| Formula | Symmetry | Case | Method | Remark | Result |
|---|---|---|---|---|---|
| HfTiN2 | P-6m2 | - | PBE | - | density 9.858 g/cm³; mean distance to the nearest neighbour 2.192 Å; lattice constant a 3.060 Å; lattice constant c 5.283 Å; mean distance from the Ti site to its 6 nearest neighbours 2.177 Å |
| BaPbTi2O6 | Pmm2 | at the lattice parameters of BaPbZr2O6 | MS2 | doubtful | mean electron effective mass 0.95 m_e |
| SrCaRu2O6 | I-42m | uniaxial strain ε = +1.5% along [110] | PBEsol | - | net magnetic moment 0.10 μB/atom |
| MnFeCr4S8 | F-43m | -3% uniaxial strain along [110], other dimensions held | PBEsol | not the ground state | mean distance to the nearest neighbour 2.292 Å; shortest distance from Mn to its first shell of neighbours 2.284 Å; longest distance from Mn to its first shell of neighbours 2.289 Å |